Calculated properties

Crystal & Space group & Case & Method & Remark & Result \\
\hline
La-doped HfO$_2$/SiO$_2$/Si(001) & - & Si atom (bonded to 4 O at 1.61 to 1.63 Å; 2.2 Å into the amorphous SiO2 from the SiO2/HfO2 interface nearest the channel's upper face) in a stack & PBEsol ΔSCF on HSE06 geometries & atoms' shifts narrowly missed their lab check; one small model of the interface; the frozen core made Si's shifts 12% too large in test molecules; includes this model's interface dipole & core-level Si 2p binding-energy shift (relative to the mean line inside the Si) 3.21 eV; initial-state part of the Si 2p shift (relative to the mean line inside the Si) 1.21 eV; final-state (screening) part of the Si 2p shift (relative to the mean line inside the Si) 2.00 eV \\
commensurately strained In$_{0.5}$Ga$_{0.5}$As on (001) InP & - & P atom (bonded to 4 In at 2.55 to 2.56 Å; 2.3 Å into the InP from the interface) in a stack & HSE06 ΔSCF & atoms' shifts narrowly missed their lab check; one small model of the interface; the alloy is an ordered stand-in & core-level P 2p binding-energy shift (relative to the mean line inside the InP) -0.01 eV \\
removal of one neutral chlorine atom from ZrFCl$_2$⁺ in vacuum to leave ZrFCl⁺ & - & - & ωB97M-V//ωB97X-D3(BJ) & not checked against measurements & dissociation energy at 0 K 4.59 eV \\
zinc-blende AlP & F-43m & O on P's site & DD-RSH-CAM & this method missed its lab check on levels & emission width at 300 K (hole capture at charge 0) 0.41 eV \\
OSG (SiCOH) with one methyl group per three Si atoms (modeled as Si$_{30}$C$_{10}$O$_{55}$H$_{30}$) & - & reaction Si-O + HCl → Si-Cl + H-O of one molecule with one Si-O bond, attack at the Si of one SiO4 unit, 1.62 Å bond taken as typical, leaving O shared by 2 Si with a bridging angle of 132° & PBE0-D3(BJ) on r2SCAN+rVV10 geometries & the glass is a bond-switching model & theoretical gap of the cell at Γ (before the molecule comes) 7.95 eV; theoretical gap of the cell at Γ (with the molecule beside it, before it reacts) 7.95 eV; theoretical gap of the cell at Γ (in the product) 7.98 eV \\
rhodium aluminide & Pm-3m & N hopping between interstitial positions & PBEsol on rescaled r2SCAN geometries & not checked against measurements & migration barrier for diffusion in three dimensions (without zero-point energy) 0.15 eV; migration barrier for diffusion in three dimensions (with zero-point energy from r2SCAN) 0.14 eV \\
adsorbate-free Ir (111) facet & - & O atom (bonded to H and O) of intact adsorbed H2O2, θ = 0.98 nm⁻² & PBEsol ΔSCF on r2SCAN+rVV10 geometries & at best metastable, as a reacted form is lower & core-level O 1s binding energy (from the Fermi level, calibrated to one measured line) 531.63 eV \\
reaction SiHN(C(CH3)(NCH3))(CH3)* → SiN(C(CH3)(NCH3))(CH3)* + H* on Sc/Si-terminated ScSi(010) (axes c < a < b) & - & - & rev-vdW-DF2 & this method missed its lab check; the program warned about an electronic state & activation barrier from the adsorbed reactant 0.44 eV \\
wurtzite Al0.67Sc0.33N with Y on 16.7% of the cation sites & - & (0001) film at -3% biaxial strain, one quasi-random Al24Sc16Y8N48 cell & DFT (r2SCAN) & not checked against measurements & lattice constant a 3.302 Å; lattice constant c 5.247 Å \\
the reaction MoH2(EtCp)2* → MoH2(cyclo[C(CH2CH2)CHCHCHCH])(EtCp)* + H* on Mo(110) & - & - & RPBE//rev-vdW-DF2 & this method puts whole depositions too far uphill & reaction energy (each species adsorbed separately) -0.15 eV \\
NaPd3Si2 & Imm2 & r2SCAN structure, axes c < a < b & DFT (r2SCAN) & - & mean Fermi velocity 5.72 ×10⁵ m/s \\
amorphous In-Ga-Zn-O (In:Ga:Zn = 2:1:2) & - & Zn atom (bonded to 4 O; 3.06 Å from the defect) at an O vacancy (charge 0; the missing O was bonded to 2 In and 2 Zn; nearest metals In at 2.0 Å, In at 2.2 Å, Zn at 2.6 Å, Zn at 3.1 Å and In at 3.7 Å) & DFT (r2SCAN) & such values missed their lab check; a learned potential made the glass; it may ionize in a larger cell & quadrupole coupling C_Q of ⁶⁷Zn 25.7 MHz; field-gradient asymmetry η 0.75 \\
the reaction cyclo[CH2CH2CH2CH2CHCH]* → cyclo[CH2CH2CH2CHCHCH]* + H* on Si-terminated TiSi(210) (axes b < c < a) & - & - & harmonic transition-state theory on rev-vdW-DF2 & this method missed its lab check on barriers & log10 of the forward rate constant in s⁻¹ (200 °C) 6.5; log10 of the forward rate constant in s⁻¹ (300 °C) 7.4; log10 of the forward rate constant in s⁻¹ (400 °C) 8.0; log10 of the backward rate constant in s⁻¹ (300 °C, per site at unit coverages) 9.2; log10 of the reaction probability per collision from the gas (300 °C) -2.1 \\
ε-dititanium nitride & - & - & TASK & not checked against measurements & ballistic conductance per area (across the (001) plane) 0.820 ×10¹⁵ S/m²; ballistic conductance per area (across the (100) plane) 0.424 ×10¹⁵ S/m²; ballistic conductance per area (across the (110) plane) 0.419 ×10¹⁵ S/m²; ballistic conductance per area (across the (101) plane) 0.742 ×10¹⁵ S/m²; ballistic conductance per area (across the (111) plane) 0.692 ×10¹⁵ S/m²; ballistic conductance per area (mean over all planes) 0.582 ×10¹⁵ S/m² \\
Hf(OiPr)4 adsorbed on Ru(0001), with a quarter layer of O in hcp hollows (2×2) & - & coverage 0.57 per nm², intact & vdW-DF2 & not checked against measurements; counts from the monomer, though the vapour can be largely dimers & adsorption energy (negative if bound) -1.93 eV \\
a-SiO$_2$ slab with 4.1 surface OH per nm² & - & reaction OH* + MeSH → SMe* + H2O (MeSH = methanethiol), 1.45 nm² surface unit cell, gas-phase pressure of 10 Pa & transition-state theory on ωB97M-V//r2SCAN+rVV10 & r2SCAN+rVV10 missed its lab check on sticking probabilities; one patch of a glass that a learned potential made; the reference surface relaxed to a lower form; the slab has a lower form & log10 of the reverse rate constant in s⁻¹ (250 °C) 2.5; log10 of the reaction probability per collision (250 °C) -18.0 \\
substitutional nitrogen impurity (N_O) in amorphous In-Ga-Zn-O of composition In:Ga:Zn = 3:2:1 & - & O site, original bond lengths 2.01 Å (Zn), 2.04 Å (In), 2.10 Å (In), Fermi energy at the CBM, relative to ½N$_2$ and ½O$_2$ & HISS & a learned potential made the glass; not checked against measurements, and a related check on crystals missed; one site in one model & formation energy (charge +1) 5.77 eV; formation energy (charge -1) 3.34 eV \\
underdense amorphous InGaZnO$_4$ of density 5.53 g/cm³ & - & Zn atom (neighbours O at 1.88, 1.92 and 1.93 Å; nearest metal In at 3.09 Å; 2.01 Å from the defect) at an O vacancy (charge +1; the missing O was bonded to 1 In, 1 Ga and 2 Zn; nearest metals Ga at 1.8 Å, Zn at 2.0 Å, In at 2.3 Å, Zn at 2.6 Å and Ga at 3.5 Å) & DFT (r2SCAN) & a learned potential made the glass; this form is never the stable one in HSE06 & net s spin on the atom (in its PAW sphere) 0.030 electrons; net p spin on the atom (in its PAW sphere) 0.033 electrons; net d spin on the atom (in its PAW sphere) 0.008 electrons \\
amorphous In-Ga-Zn-O (In:Ga:Zn = 1:3:2) & - & Ga atom (bonded to 4 O; 3.57 Å from the defect) at interstitial H (charge -1; as H on metal; nearest metals Zn at 1.7 Å, Zn at 1.7 Å, Ga at 2.8 Å, Ga at 3.0 Å and Ga at 3.4 Å) & DFT (r2SCAN) & such values missed their lab check; a learned potential made the glass; usually not the lowest form at this charge; the sign means little, as η is near 1 & quadrupole coupling C_Q of ⁷¹Ga 12.6 MHz; field-gradient asymmetry η 0.95 \\
a single Au adatom at a B step (with a triangular microfacet) of Au(111) & - & - & transition-state theory on r2SCAN+rVV10 & this method missed its lab check on barriers & rate per path of hopping on the terrace (25 °C) 2.9e+10 s⁻¹; rate per path of hopping on the terrace (100 °C) 6.2e+10 s⁻¹ \\
gaseous Ta(SiH3)Cl4 & - & name: tetrachloro(silyl)tantalum & binary-encounter-Bethe (BEB) theory on Hartree-Fock orbitals with an ωB97M-V threshold & not checked against measurements; Hartree-Fock's electronic state may differ from DFT's & total electron-impact ionization cross section at 10 eV 0.0631 Å²; total electron-impact ionization cross section at 12 eV 0.405 Å²; total electron-impact ionization cross section at 15 eV 2.03 Å²; total electron-impact ionization cross section at 20 eV 7.10 Å²; total electron-impact ionization cross section at 30 eV 13.8 Å²; total electron-impact ionization cross section at 50 eV 18.9 Å² \\
pseudomorphic Pb on W(100) & - & - & RPBE & the same calculation in r2SCAN+rVV10 missed its lab check on wetting & energy per atom to add monolayer 1 from the unstrained bulk metal (negative if it wets) -1.17 eV; energy per atom to add monolayer 2 from the unstrained bulk metal 0.16 eV; change in surface energy from the first monolayer, against the bulk metal -1.83 J/m²; binding energy per atom of the first monolayer against free atoms (positive if bound) 3.67 eV \\
gaseous Ag(hfac)(PH3) & - & hfac: hexafluoroacetylacetonato & PBE0-D3(BJ) & - & dipole moment 7.60 D; HOMO energy -7.10 eV; theoretical HOMO-LUMO gap 5.18 eV; zero-point energy 245.3 kJ/mol; standard entropy at 298 K 574 J/(mol K); harmonic wavenumber of the strongest infrared band 1186 cm-1 \\
gaseous GaClI2 & - & name: chlorodiiodogallium & binary-encounter-Bethe (BEB) theory on Hartree-Fock orbitals with an ωB97M-V threshold & not checked against measurements & total electron-impact ionization cross section at 70 eV 15.3 Å²; total electron-impact ionization cross section at 100 eV 14.3 Å²; total electron-impact ionization cross section at 200 eV 10.8 Å²; total electron-impact ionization cross section at 500 eV 6.19 Å²; total electron-impact ionization cross section at 1000 eV 3.76 Å² \\